Computed values

Calculations on Pt$_2$RhRu (space group P4/mmm) with r²SCAN (remark: without LO-TO splitting) yield a highest Γ-point phonon frequency of 211 cm^-1.